{"compound": "(101) face of α-cristobalite (SiO₂) bearing 4.9 single silanols (≡Si–OH) per square nanometre", "system": "reaction O-W(NtBu)2(NMe2)* + H2O2 → O-W(NtBu)2(OOH)* + HNMe2 (co-reactant's ligand exchange; following O-H* + W(NtBu)2(NMe2)2 → O-W(NtBu)2(NMe2)* + HNMe2; the grafted W is bonded to one O of the surface), cell area 1.63 nm²", "method": "transition-state theory on HSE06-D3(BJ)//r²SCAN+rVV10", "remark": "r2SCAN+rVV10 missed its lab check on barriers; the products lie above the transition state", "log10 of the rate constant of crossing the barrier in s⁻¹ (from the adsorbed state, 300 °C)": 6.6, "log10 of the rate constant of crossing the barrier in s⁻¹ (from the adsorbed state, 400 °C)": 7.4}
{"compound": "a-InGaO (In:Ga = 1:2)", "system": "O atom (bonded to 1 In and 3 Ga at 1.93 to 2.15 Å), no defects, quench #4", "method": "r2SCAN", "remark": "such values missed their lab check; a learned potential made the glass", "quadrupole coupling C_Q of ¹⁷O [MHz]": 1.69, "field-gradient asymmetry η": 0.73}
{"compound": "Si₂H₆(ads) on NbSi₂(101̄2) (Si-term., 7.8 CH₃O/nm² preadsorbed)", "system": "supercell area of 1.53 nm²", "method": "rev-vdW-DF2", "remark": "the surface itself rearranges; an adsorbed state may be short-lived; it may split as it lands", "net Bader charge on the adsorbate [e]": 0.01, "work function change on adsorption [eV]": 0.05, "highest harmonic wavenumber of the adsorbate [cm-1]": 2166}
{"compound": "the gas-phase silylation Ti(CH3)Cl3 + SiH2Cl2 → Ti(SiHCl2)Cl3 + CH4", "method": "ωB97X-D3(BJ)", "reaction entropy at 298 K and 1 bar [J/(mol K)]": -21.0, "zero-point contribution to the reaction enthalpy [kJ/mol]": 5.1}
{"compound": "Sn at the Ru(0001)/N-terminated WC-type TaN(0001) coincidence interface", "system": "one impurity atom per 1.01 nm², near-coincidence match of 16:13 surface cells, in-plane rotation 13.9°, misfit accommodated by straining TaN 2.2% and 2.2%", "method": "RPBE", "remark": "the same calculation in r2SCAN missed its lab check; an idealized interface, with no sites tried inside the TaN; the fracture surfaces are metastable", "Rice-Wang change in the work of separation per solute atom (negative if embrittling) (solute on the TaN fracture surface) [eV]": -1.46}
{"compound": "adsorbate-free Si₀.₅Ge₀.₅(001)-2×1", "system": "band of the rock of CH3 bonded to Si (mixed with the wag of SiH2 bonded to C and Si; 2 modes per cell) at the reacting site after the step SiH3CH3(g) → SiH2CH3* + H* (at the two atoms of one dimer (bare Si and bare Si)), 2.5 nm² surface cell", "method": "r²SCAN+rVV10", "remark": "the product may have lower forms", "share of the named motion in the band [%]": 64}
{"compound": "baddeleyite (ZrO₂)", "system": "Ti_Zr-Ca_Zr associate, charge -1, spin 1/2, about C1 symmetry, nucleus: Ca with 7 O at 2.20 to 2.56 Å, part of the defect, 4.54 Å from the atom with the most spin", "method": "DD-PBE0 on HSE06 geometries", "remark": "this charge is never the stable one", "quadrupole coupling eQVzz/h of ⁴³Ca [MHz]": -4.67, "net spin on the atom (in its Voronoi cell) [electrons]": 0.006}
{"compound": "a-GaZnO (Ga:Zn = 1:5)", "system": "O atom (neighbours Zn at 1.87 Å (which has 4 O), Zn at 1.92 Å (5 O), Zn at 1.92 Å (4 O), Zn at 2.08 Å (5 O)), pristine, quenched model 4, 1 eV broadening, energies calibrated against the measured ZnO peak", "method": "r²SCAN with a full core hole", "remark": "not checked against measurements; a learned potential made the glass", "peak cross-section of the O K-edge absorption (1st of 3 peaks) [Mb]": 1.15, "peak cross-section of the O K-edge absorption (2nd of 3 peaks) [Mb]": 0.55, "peak cross-section of the O K-edge absorption (3rd of 3 peaks) [Mb]": 0.53}
{"compound": "beta-Ga2O3", "space_group": "C2/m", "system": "Li on Ga's site next to a vacancy of O, charge -1, spin 1/2, on the O site with 3 Ga at a mean 1.91 Å and the Ga site with 6 O at a mean 2.00 Å, about C1 symmetry, nucleus: Li with 5 O at 1.93 to 2.25 Å, part of the defect, 3.45 Å from the atom with the most spin", "method": "HSE06", "remark": "this charge is never the stable one", "principal ⁷Li hyperfine value (smallest in size) [MHz]": -0.60, "principal ⁷Li hyperfine value (middle in size) [MHz]": -0.69, "principal ⁷Li hyperfine value (largest in size) [MHz]": 2.67}
{"compound": "clean GaP(001)-2×4 with mixed dimers", "system": "reaction H2O(g) → OH* + H* (dissociative adsorption; OH goes to the Ga atom and H to the P atom) at the two atoms of one dimer (bare Ga and bare P), 2.36 nm² cell", "method": "HSE06-D3(BJ)//r²SCAN+rVV10", "remark": "r2SCAN+rVV10 missed its lab check on barriers", "activation barrier (from the adsorbed state) [eV]": 0.78, "transition-state energy (relative to the separated reactants) [eV]": 0.24, "reverse barrier [eV]": 0.98}
{"compound": "cubic AlP", "system": "Niᵢ center, charge state q = 0", "method": "HSE06 (partly with r²SCAN force constants) + T-matrix and Boltzmann transport", "remark": "the same calculation in r2SCAN missed its lab check; rough, as an atom is too loosely held to be harmonic", "lattice thermal conductivity at 300 K (1e17 defects/cm³) [W/(m K)]": 105, "lattice thermal conductivity at 300 K (1e18 defects/cm³) [W/(m K)]": 103, "lattice thermal conductivity at 300 K (1e19 defects/cm³) [W/(m K)]": 95.7, "lattice thermal conductivity at 300 K (1e20 defects/cm³) [W/(m K)]": 64.2, "lattice thermal conductivity at 300 K (1e21 defects/cm³) [W/(m K)]": 22.8}
{"compound": "2H-WS₂", "system": "C_S-C_S associate, 2H polytype, at the measured lattice, charge 0, D3h symmetry, atom: the other of the defect's two C, with 1 C and 3 W as neighbours", "method": "r2SCAN", "single-atom (Einstein) wavenumber (stiffest axis, with all other atoms held) [cm-1]": 693, "single-atom (Einstein) wavenumber (middle axis, with all other atoms held) [cm-1]": 686, "single-atom (Einstein) wavenumber (softest axis, with all other atoms held) [cm-1]": 610}
{"compound": "gas-phase dissociation BCl2(iPr-amd)⁺ → BCl(iPr-amd) + Cl⁺", "system": "iPr-amd: N,N'-diisopropylacetamidinato", "method": "ωB97M-V//ωB97X-D3(BJ)", "remark": "not checked against measurements", "dissociation energy at 0 K [eV]": 9.45}
{"compound": "a-InZnO (In:Zn = 1:1)", "system": "O atom (bonded to 3 In and 1 Zn; 2.00 Å from the defect) at an O vacancy (charge +2; the missing O was bonded to 1 In and 3 Zn; nearest metals In at 1.9 Å, Zn at 2.2 Å, Zn at 2.6 Å, Zn at 3.0 Å and Zn at 3.3 Å)", "method": "r2SCAN", "remark": "not checked against measurements; a learned potential made the glass; includes a lasting rearrangement of the glass; without the cell's charged background, about 0.2 eV higher per unit of positive charge; with the core hole its sign may differ", "initial-state O 1s binding-energy shift (relative to its element's mean in the defect-free film) [eV]": 0.75, "initial-state O 1s binding-energy shift (relative to the same atom without the defect) [eV]": 0.30}
{"compound": "gas-phase protolysis TaH(NH2)2Cp2 + NH3 → Ta(NH2)3Cp2 + H2", "method": "transition-state theory with Eckart tunneling on PW6B95-D3(BJ)//ωB97X-D3(BJ)", "remark": "the same calculation in ωB97M-V missed its lab check on rates", "log10 of the rate constant in cm³ molecule⁻¹ s⁻¹ (100 °C, high-pressure limit)": -27.5, "log10 of the rate constant in cm³ molecule⁻¹ s⁻¹ (200 °C, high-pressure limit)": -24.6, "log10 of the rate constant in cm³ molecule⁻¹ s⁻¹ (300 °C, high-pressure limit)": -22.6, "log10 of the rate constant in cm³ molecule⁻¹ s⁻¹ (400 °C, high-pressure limit)": -21.2}
{"compound": "PdSi", "space_group": "Pnma", "system": "MnP structure with b < a < c, sheared on the (101) plane in the [010] direction, remaining stresses relaxed to zero", "method": "r2SCAN", "strain energy (at 1.4% shear strain) [meV/atom]": 0.8, "strain energy (at 3.5% shear strain) [meV/atom]": 4.7, "strain energy (at 7% shear strain) [meV/atom]": 18.6, "strain energy (at 10.5% shear strain) [meV/atom]": 40.9, "strain energy (at 12.2% shear strain) [meV/atom]": 55.3, "strain energy (at 14% shear strain) [meV/atom]": 71.5}
{"compound": "bare Co(0001)", "system": "surface Co atom (bonded to 9 Co, and to O of the adsorbate; 0.1 Å above the adsorbate-free surface's top heavy atom; one of 2 alike) beside intact adsorbed acetone, coverage 1.19 per nm²", "method": "r²SCAN on r²SCAN+rVV10 geometries", "Bader charge of Co (ground state) [e]": 0.17, "Bader charge of Co (with the core hole, counting its charge) [e]": 0.04, "local spin moment of Co (ground state) [μB]": 1.91, "local spin moment of Co (with the core hole) [μB]": 0.57}
{"compound": "bare α-Al2O3(1-102)", "system": "surface Al atom (bonded to 5 O, and to Cl of the adsorbate; 0.1 Å below the adsorbate-free surface's top heavy atom) beside reacted HCl (split into Cl (on Al) and H (on O)), coverage 0.82 per nm²", "method": "HSE06 ΔSCF on r²SCAN+rVV10 geometries", "remark": "its lab check passed, but had no case like this; other products may be lower", "core-level Al 2p3/2 binding-energy shift (relative to the substrate's own line) [eV]": 0.11}
{"compound": "gaseous LaBr", "system": "name: lanthanum monobromide", "method": "binary-encounter-Bethe (BEB) theory on G0W0 levels//ωB97X-D3(BJ)", "remark": "not checked against measurements; a ground state's spin is unsure; spin-contaminated", "total electron-impact ionization cross section at 50 eV [Å²]": 13.0, "total electron-impact ionization cross section at 70 eV [Å²]": 12.4, "total electron-impact ionization cross section at 100 eV [Å²]": 11.1, "total electron-impact ionization cross section at 200 eV [Å²]": 7.96, "total electron-impact ionization cross section at 500 eV [Å²]": 4.33, "total electron-impact ionization cross section at 1000 eV [Å²]": 2.55}
{"compound": "short-circuited RuAl(001)/Zn₀.₆₇Mg₀.₃₃O(0001)/RuAl(001) capacitor with a wurtzite film and Al-terminated electrodes", "system": "8 cation planes thick, ordered alloy with zigzag chains of the rarer cation, CsCl-type RuAl strained to fit the film, abrupt single-domain model, at the interface that the polarization points away from", "method": "r²SCAN+rVV10", "remark": "not checked against measurements; the electrode is strained by up to 5.9%", "areal density of contacts from the film's Mg to the electrode's Al [per nm²]": 8.6, "shortest length of contacts from the film's Mg to the electrode's Al [Å]": 3.01, "mean length of contacts from the film's Mg to the electrode's Al [Å]": 3.08}
{"compound": "pristine (001) facet of C54-type TiSi₂", "system": "surface Si atom (bonded to Si and 4 Ti, and to W of the adsorbate; level with the adsorbate-free surface's top heavy atom) beside intact adsorbed W(NtBu)2(NMe2)2, at a coverage of 0.64/nm²", "method": "r²SCAN ΔSCF on r²SCAN+rVV10 geometries", "remark": "its lab check passed, but had no case like this; the thin slab distorts; the surface is metastable, as it has a lower form; partly dissociated, with a bond stretched by over 18%; a bond of the surface opens", "core-level Si 2p3/2 binding energy (from the Fermi level, calibrated to one measured line) [eV]": 98.99, "core-level Si 2p3/2 binding-energy shift (relative to the substrate's own line) [eV]": 0.02, "initial-state part of the Si 2p3/2 shift (relative to the substrate's own line) [eV]": 0.05, "final-state (screening) part of the Si 2p3/2 shift (relative to the substrate's own line) [eV]": -0.03}
{"compound": "NbAl₃", "space_group": "I4/mmm", "system": "one P atom captured by the Al monovacancy, lowest-energy Al site, P coordinated by 8 Al and 4 Nb, vacancy formation energy included, P from PH₃ with H₂ released, Al referenced to the pure element", "method": "r2SCAN", "remark": "not checked against measurements", "solution energy (without zero-point energy) [eV]": 0.77, "solution energy (with zero-point energy) [eV]": 0.57}
{"compound": "HCOOH* → HCO* + OH* on the Ir(111) surface with 1.2 (EtCp) nm⁻² preadsorbed", "system": "supercell area of 1.61 nm²", "method": "RPBE//rev-vdW-DF2", "remark": "the reactant is unbound in this method, so this means little", "activation barrier from the adsorbed reactant [eV]": 0.53}
{"compound": "aqueous F⁻-assisted H₂O₂ oxidation of the Ge-H bond of Ge(SiH₃)₃-H, a cluster model for SiGe", "system": "one-step oxidation mechanism, with 3 additional explicit waters, etchant as a preformed complex at 1 M", "method": "ωB97M-V/SMD//B3LYP-D4", "remark": "this method missed its lab check; the change with temperature is unreliable; B3LYP-D4 and ωB97M-V disagree, so the saddle may be misplaced; probably too high, as this functional overestimates saddles with a long O-O bond; ωB97M-V's barriers for Ge and SiGe are far above those from measured etch rates", "Gibbs energy barrier at 80 °C (largest rise from the reactants or any minimum reached first) [kJ/mol]": 164.9, "log10 of the Eyring rate per bond in s⁻¹ (80 °C, 1 mol/L of preassociated etchant)": -11.5}